Formula & Symmetry & Case & Method & Remark & Result \\
\hline
zinc-blende silicon carbide & - & Si-site Ag, 3C polytype, charge 0, spin 3/2, about Td symmetry, nucleus: Si with 4 C at 1.89 Å, 4.36 Å from the atom with the most spin, mean of 6 alike & r2SCAN on HSE06 geometries & - & ∫(ρ↑ − ρ↓) dV over the atom's Voronoi cell 0.000 electrons \\
silicon (Si) & - & Au-Fe pair (Au$_{\mathrm{Si}}$–Fe$_{\mathrm{i}}$), charge -1, spin 2, about Cs symmetry, nucleus: Si with 4 Si at 2.33 to 2.36 Å, 4.74 Å from the atom with the most spin, mean of 2 alike & PBEsol on HSE06 geometries & the ground state is unsure; another electronic state than HSE06's; not a gapped ground state in this method & ∫(ρ↑ − ρ↓) dV over the atom's Voronoi cell 0.048 electrons \\
monoclinic hafnium oxide & P2$_1$/c, #14 & Ca-W pair (Ca$_{\mathrm{Hf}}$–W$_{\mathrm{Hf}}$), charge -1, spin 1/2, about C1 symmetry, nucleus: Hf with 7 O at 2.04 to 2.23 Å, 3.41 Å from the atom with the most spin & HSE06 hybrid DFT & - & ∫(ρ↑ − ρ↓) dV over the atom's Voronoi cell 0.006 electrons; atomic s spin population ρ$_s$ (PAW sphere) 0.001 electrons; d-projected spin magnetization within the atom's PAW sphere 0.005 electrons \\
HZO (HfZrO$_4$) & Pc, #7 & Hf-site Rh, polar orthorhombic phase, Hf and Zr in alternate (001) planes, charge -2, spin 1/2, about C1 symmetry, nucleus: Rh with 5 O at 2.08 to 2.26 Å, part of the defect and with the most spin & DD-PBE0 on HSE06 geometries & - & ∫(ρ↑ − ρ↓) dV over the atom's Voronoi cell 0.826 electrons \\
zinc oxide (ZnO) & - & Zn-site Cr, charge +1, spin 3/2, about Cs symmetry, nucleus: Cr with 4 O at 1.88 to 1.92 Å, part of the defect and with the most spin & r2SCAN on HSE06 geometries & - & ∫(ρ↑ − ρ↓) dV over the atom's Voronoi cell 2.728 electrons \\
baddeleyite (zirconia) & - & Zr-site Ni, charge +2, spin 1, about C1 symmetry, nucleus: Ni with 6 O at 1.84 to 2.00 Å, part of the defect, 1.92 Å from the atom with the most spin & r2SCAN on HSE06 geometries & a lower, rearranged state exists & ∫(ρ↑ − ρ↓) dV over the atom's Voronoi cell -0.005 electrons \\
sapphire (alumina) & - & C-La pair (C$_{\mathrm{O}}$–La$_{\mathrm{Al}}$), charge +1, spin 1/2, about C1 symmetry, nucleus: La with 9 O at 2.16 to 2.99 Å and 1 C at 2.38 Å, part of the defect, 2.38 Å from the atom with the most spin & DD-PBE0 on HSE06 geometries & this charge is never the stable one & ∫(ρ↑ − ρ↓) dV over the atom's Voronoi cell 0.011 electrons \\
rutile germanium dioxide & - & Ge-site Tc, charge +1, spin 1, about C2h symmetry, nucleus: Tc with 6 O at 1.91 to 1.94 Å, part of the defect and with the most spin & PBEsol on HSE06 geometries & the ground state is unsure & ∫(ρ↑ − ρ↓) dV over the atom's Voronoi cell 1.426 electrons \\
β-gallium oxide & C2/m, #12 & Ga-site Sr, charge 0, spin 1/2, on the Ga site with 6 O at a mean 2.00 Å, about C1 symmetry, nucleus: Ga with 6 O at 1.93 to 2.09 Å, 2.09 Å from the atom with the most spin & HSE06 hybrid DFT & a lower, rearranged state exists & ∫(ρ↑ − ρ↓) dV over the atom's Voronoi cell -0.003 electrons; atomic s spin population ρ$_s$ (PAW sphere) -0.002 electrons; atomic p spin population ρ$_p$ (PAW sphere) -0.003 electrons; d-projected spin magnetization within the atom's PAW sphere 0.001 electrons \\
rutile titanium dioxide & - & Ti-site Ta, charge 0, spin 1/2, about C2v symmetry, nucleus: Ti with 6 O at 1.86 to 2.03 Å, 2.86 Å from the atom with the most spin, the higher in isotropic coupling's size of 2 such & PBEsol on HSE06 geometries & the defect's images may have set the spin's place & ∫(ρ↑ − ρ↓) dV over the atom's Voronoi cell 0.105 electrons \\
aluminum nitride (AlN) & - & Hf-Li pair (Hf$_{\mathrm{Al}}$–Li$_{\mathrm{Al}}$), charge +1, spin 1, about Cs symmetry, nucleus: Hf with 5 N at 1.99 to 2.82 Å, part of the defect, 4.43 Å from the atom with the most spin & PBEsol on HSE06 geometries & - & ∫(ρ↑ − ρ↓) dV over the atom's Voronoi cell 0.008 electrons \\
A-lanthanum oxide & - & N-N pair (N$_{\mathrm{O}}$–N$_{\mathrm{O}}$), charge -1, spin 1/2, on the O site with 6 La at a mean 2.73 Å and the O site with 4 La at a mean 2.39 Å, about Cs symmetry, nucleus: La with 6 O at 2.37 to 2.76 Å and 1 N at 2.75 Å, 2.75 Å from the atom with the most spin & DD-PBE0 on HSE06 geometries & this charge is never the stable one & ∫(ρ↑ − ρ↓) dV over the atom's Voronoi cell -0.002 electrons \\
α-quartz SiO2 & P3221 & N on O's site next to interstitial Li, charge +1, spin 1/2, about C1 symmetry, nucleus: Si with 3 O at 1.59 to 1.64 Å, 1 N at 1.72 Å and 1 Li at 2.58 Å, 1.72 Å from the atom with the most spin & HSE06 hybrid DFT & - & ∫(ρ↑ − ρ↓) dV over the atom's Voronoi cell 0.006 electrons; atomic s spin population ρ$_s$ (PAW sphere) -0.004 electrons; atomic p spin population ρ$_p$ (PAW sphere) -0.007 electrons; d-projected spin magnetization within the atom's PAW sphere 0.006 electrons \\
gallium arsenide (GaAs) & - & B-vacancy pair (B$_{\mathrm{Ga}}$–V$_{\mathrm{Ga}}$), charge -1, spin 1, about Cs symmetry, nucleus: As with 3 Ga at 2.44 to 2.46 Å, 3.78 Å from the atom with the most spin, mean of 2 alike & PBEsol on HSE06 geometries & - & ∫(ρ↑ − ρ↓) dV over the atom's Voronoi cell 0.260 electrons \\
HfSiO4 & I41/amd & La on Hf's site next to Y on Hf's site, charge 0, spin 1, about C1 symmetry, nucleus: Hf with 8 O at 2.03 to 2.29 Å, 2.09 Å from the atom with the most spin & PBEsol on HSE06 geometries & the defect's images may have set the spin's place & ∫(ρ↑ − ρ↓) dV over the atom's Voronoi cell -0.008 electrons \\
C & Fd-3m & Cd on C's site, charge 0, spin 1, about C3v symmetry, nucleus: Cd with 12 C at 1.89 to 2.57 Å, part of the defect, 1.92 Å from the atom with the most spin & PBEsol on HSE06 geometries & - & ∫(ρ↑ − ρ↓) dV over the atom's Voronoi cell 0.228 electrons \\